GGA-PBEsol gives the V_Hf (q = 0) defect in Hf2CSi (P6_3/mmc) (32-atom simulation cell) a density of states within about 0.4 eV of the Fermi energy of 0.304 states/eV per atom.